First-principles data

At the PBEsol on r²SCAN+rVV10 geometries level, an unsupported 6-cation-layer (111) slab cleaved from ferroelectric o-ZrO2 (Pca21) (polar axis c, 1 × (OH⁻ on +P face, H⁺ on −P face) per 46 Å² cell, 2 Al on Zr sites and 1 O vacancy per cell, dopants in the outermost cation plane on the negative side) (remark: not checked against measurements; includes a lasting rearrangement of the host) shows a ΔE_sol vs. corundum and monoclinic ZrO2 of 0.659 eV per Al.